{"compound": "BaZr4S8", "space_group": "R-3m", "method": "r2SCAN+rVV10", "elastic constant (C11) [GPa]": 118, "elastic constant (C12) [GPa]": 27.8, "elastic constant (C13) [GPa]": 18.6, "elastic constant (C33) [GPa]": 53.1, "elastic constant (C44) [GPa]": 17.1, "elastic constant (C14) [GPa]": -7.1}
{"compound": "NaO₅PV", "space_group": "P2₁/c", "method": "r2SCAN+U", "elastic constant (C46) [GPa]": 13.6}
{"compound": "C7H3Cl2N", "space_group": "C2/m", "method": "r2SCAN+rVV10", "elastic constant (C46) [GPa]": -4.2}
{"compound": "K₂CdZr(C₂O₄)₄·8H₂O", "space_group": "I-4", "method": "r2SCAN+rVV10", "elastic constant (C16) [GPa]": -3.4}
{"compound": "Cs₂Li₂PaTe₄", "space_group": "C2/m", "method": "r2SCAN+rVV10", "elastic constant (C46) [GPa]": 1.7}
{"compound": "Cl₄CrNa₂", "space_group": "P2₁/c", "method": "r2SCAN+U", "elastic constant (C11) [GPa]": 40.2, "elastic constant (C12) [GPa]": 20.3, "elastic constant (C13) [GPa]": 16.4, "elastic constant (C22) [GPa]": 41.3, "elastic constant (C23) [GPa]": 22.1, "elastic constant (C33) [GPa]": 48.1}
{"compound": "AuBa₆Rh", "space_group": "C2/m", "method": "r2SCAN+rVV10", "elastic constant (C46) [GPa]": -1.2}
{"compound": "CoIn₁₂La₄", "space_group": "Im-3m", "method": "r2SCAN", "elastic constant (C11) [GPa]": 109, "elastic constant (C12) [GPa]": 34.3, "elastic constant (C44) [GPa]": 39.0}
{"compound": "Zr3N4", "space_group": "Fd-3m", "method": "r2SCAN", "elastic constant (C11) [GPa]": 305, "elastic constant (C12) [GPa]": 171, "elastic constant (C44) [GPa]": 111}
{"compound": "Al₂In₃Sr₃", "space_group": "Cmcm", "method": "r2SCAN", "elastic constant (C44) [GPa]": 26.2, "elastic constant (C55) [GPa]": 36.5, "elastic constant (C66) [GPa]": 28.4}
{"compound": "Ag₄Zn₃", "space_group": "I4/mmm", "method": "r2SCAN", "elastic constant (C11) [GPa]": 152, "elastic constant (C12) [GPa]": 69.0, "elastic constant (C13) [GPa]": 97.0, "elastic constant (C33) [GPa]": 109, "elastic constant (C44) [GPa]": 51.5, "elastic constant (C66) [GPa]": 26.9}
{"compound": "FeIr₃", "space_group": "P6₃/mmc", "method": "r2SCAN", "elastic constant (C11) [GPa]": 527, "elastic constant (C12) [GPa]": 201, "elastic constant (C13) [GPa]": 192, "elastic constant (C33) [GPa]": 530, "elastic constant (C44) [GPa]": 104}
{"compound": "BCrNO", "space_group": "Pmc2₁", "method": "r2SCAN", "elastic constant (C44) [GPa]": 37.1, "elastic constant (C55) [GPa]": 100, "elastic constant (C66) [GPa]": 95.9}
{"compound": "CGaTi₂", "space_group": "R-3m", "method": "r2SCAN", "elastic constant (C11) [GPa]": 323, "elastic constant (C12) [GPa]": 71.1, "elastic constant (C13) [GPa]": 66.3, "elastic constant (C33) [GPa]": 279, "elastic constant (C44) [GPa]": 91.4, "elastic constant (C14) [GPa]": 30.4}
{"compound": "In₅S₁₂Tb₃", "space_group": "P2₁/m", "method": "r2SCAN", "elastic constant (C46) [GPa]": -2.8}
{"compound": "B₂LaOs₂", "space_group": "Fddd", "method": "r2SCAN", "elastic constant (C11) [GPa]": 274, "elastic constant (C12) [GPa]": 150, "elastic constant (C13) [GPa]": 183, "elastic constant (C22) [GPa]": 347, "elastic constant (C23) [GPa]": 115, "elastic constant (C33) [GPa]": 270}
{"compound": "Ca4O(PO4)2", "space_group": "P21", "method": "r2SCAN", "elastic constant (C44) [GPa]": 37.8, "elastic constant (C55) [GPa]": 42.7, "elastic constant (C66) [GPa]": 42.2, "elastic constant (C15) [GPa]": 1.0, "elastic constant (C25) [GPa]": 1.8, "elastic constant (C35) [GPa]": 3.7}
{"compound": "Hf₃Mn₂S₈", "space_group": "C2/m", "method": "r2SCAN", "elastic constant (C11) [GPa]": 88.2, "elastic constant (C12) [GPa]": 29.9, "elastic constant (C13) [GPa]": 42.3, "elastic constant (C22) [GPa]": 135, "elastic constant (C23) [GPa]": 46.5, "elastic constant (C33) [GPa]": 132}
{"compound": "C₁₉H₂₀O₄", "space_group": "P1", "method": "r2SCAN+rVV10", "elastic constant (C44) [GPa]": 11.0, "elastic constant (C55) [GPa]": 5.0, "elastic constant (C66) [GPa]": 3.1, "elastic constant (C14) [GPa]": -0.1, "elastic constant (C15) [GPa]": 0.6, "elastic constant (C16) [GPa]": 1.9}
{"compound": "FeNi₂O₂₄P₆V₃", "space_group": "P1", "method": "r2SCAN+U", "elastic constant (C45) [GPa]": -9.5, "elastic constant (C46) [GPa]": 3.4, "elastic constant (C56) [GPa]": 6.5}
{"compound": "CaTi3O(PO4)3", "space_group": "P21/m", "method": "r2SCAN+U", "elastic constant (C44) [GPa]": 35.5, "elastic constant (C55) [GPa]": 33.4, "elastic constant (C66) [GPa]": 23.3, "elastic constant (C15) [GPa]": 2.8, "elastic constant (C25) [GPa]": -7.0, "elastic constant (C35) [GPa]": 14.8}
{"compound": "Al₂HfNi₄Ti", "space_group": "P-6m2", "method": "r2SCAN", "elastic constant (C11) [GPa]": 289, "elastic constant (C12) [GPa]": 116, "elastic constant (C13) [GPa]": 110, "elastic constant (C33) [GPa]": 279, "elastic constant (C44) [GPa]": 52.2}
{"compound": "Sc₂Te₄Zn", "space_group": "Fd-3m", "method": "r2SCAN+rVV10", "elastic constant (C11) [GPa]": 75.7, "elastic constant (C12) [GPa]": 42.4, "elastic constant (C44) [GPa]": 26.2}
{"compound": "MgSn₂Y₂", "space_group": "P4/mbm", "method": "r2SCAN", "elastic constant (C11) [GPa]": 108, "elastic constant (C12) [GPa]": 40.4, "elastic constant (C13) [GPa]": 44.7, "elastic constant (C33) [GPa]": 116, "elastic constant (C44) [GPa]": 59.7, "elastic constant (C66) [GPa]": 53.3}